DFT results

| crystal | space group | system | theory | result | lab value |
|---|---|---|---|---|---|
| Ga3Pt2 | P-3m1, trigonal | - | DFT (PBEsol) | average DOS within approximately ±0.2 eV of the Fermi level 0.228 states/eV per atom; arithmetic mean of the Voigt and Reuss shear moduli 44.98 GPa; Young's modulus (Voigt–Reuss–Hill average) 122.9 GPa; C11 200.2 GPa; C12 116.5 GPa; C13 130.9 GPa | - |
| Pt | Fm-3m, cubic | +3.6% shear deformation between [110] and [001] | r2SCAN meta-GGA | electron-phonon resistivity at 300 K 10.1 uOhm cm | unstrained Pt (cubic, Fm-3m): resistivity 10.5 μΩ cm (293 K) |